First-principles data

## SiO2/Si(001) under 1.5% biaxial compressive strain, Si atom (bonded to 4 Si at 2.31 to 2.34 Å; 4.4 Å from the defect's centre; 7.7 Å into the Si from the interface) at interstitial H (charge -1; 9.0 Å into the Si from the interface) in a stack
HSE06 hybrid DFT results
remark: one small model of the interface
intrinsic-atomic-orbital (IAO) charge of Si (ground state): -0.01 e